Within r²SCAN, a dilute Mg solute in tetragonal WSi2 (I4/mmm) (remark: it replaces Si; with a chemical potential of -0.46 eV for the replaced atom) is found to have an impurity solution energy relative to its pure element of 0.89 eV. The dilute limit of Co doping in Ti2GaC MAX phase (#194) was studied in r²SCAN (remark: it replaces Ga; with a chemical potential of -0.89 eV for the replaced atom), where its impurity solution energy relative to its pure element equals 1.24 eV. A dilute Al solute in hP12-WB2 (P63/mmc) was studied in r²SCAN (remark: it replaces W; with a chemical potential of -0.51 eV for the replaced atom), where its impurity solution energy relative to its pure element equals 0.77 eV. Dilute boron substituting for silicon (B_Si) in TiCoSi (#62) was studied in r²SCAN (remark: with a chemical potential of -1.37 eV for the replaced atom), where its impurity solution energy relative to its pure element equals -0.46 eV. Within r²SCAN, the dilute limit of Mn doping in BaIr2Al9 (#191) (remark: it replaces Ir; with a chemical potential of -3.04 eV for the replaced atom) is found to have an impurity solution energy relative to its pure element of -0.47 eV. Within r²SCAN, the dilute limit of Mg doping in Sr2CoScAsO3 (#129) (remark: it replaces Sc; with a chemical potential of -4.69 eV for the replaced atom) is found to have an impurity solution energy relative to its pure element of -2.35 eV. The dilute limit of Al doping in Nb3Cr3N (#227) was studied in r²SCAN (remark: it replaces Cr; with a chemical potential of 0.0 eV for the replaced atom), where its impurity solution energy relative to its pure element equals -1.10 eV. Within r²SCAN, a dilute Cu solute in FeAl6 (Cmcm) (remark: it replaces Al; with a chemical potential of 0.0 eV for the replaced atom) is found to have an impurity solution energy relative to its pure element of -0.47 eV. Within r²SCAN, a dilute Ba solute on Ti's site in TiB (Pnma) (remark: with a chemical potential of -0.19 eV for the replaced atom) is found to have an impurity solution energy relative to its pure element of 7.59 eV. The dilute limit of Mg doping in τ-manganese aluminum (#123) was studied in r²SCAN (remark: it replaces Mn; with a chemical potential of -0.49 eV for the replaced atom), where its impurity solution energy relative to its pure element equals 0.54 eV. Within r²SCAN, the dilute limit of Mn doping in Fe5Al8 (#217) (remark: it replaces Fe; with a chemical potential of -0.25 eV for the replaced atom) is found to have an impurity solution energy relative to its pure element of -0.52 eV. The dilute limit of Zn doping in Fe2P-type palladium silicide was studied in r²SCAN (remark: it replaces Si; with a chemical potential of -1.28 eV for the replaced atom), where its impurity solution energy relative to its pure element equals -0.83 eV. Within r²SCAN, the dilute limit of Cu doping in Sc2Co21B6 (#225) (remark: it replaces Co; with a chemical potential of 0.0 eV for the replaced atom) is found to have an impurity solution energy relative to its pure element of 0.20 eV. The dilute limit of In doping in AlB2-type yttrium disilicide was studied in r²SCAN (remark: it replaces Si; with a chemical potential of 0.0 eV for the replaced atom), where its impurity solution energy relative to its pure element equals 0.52 eV. The dilute limit of Ti doping in Ba4Si23 (#223) was studied in r²SCAN (remark: it replaces Si; with a chemical potential of 0.0 eV for the replaced atom), where its impurity solution energy relative to its pure element equals -0.02 eV. The dilute limit of Mg doping in HfTi3N4 (#221) was studied in r²SCAN (remark: it replaces Ti; with a chemical potential of -2.13 eV for the replaced atom), where its impurity solution energy relative to its pure element equals -1.14 eV.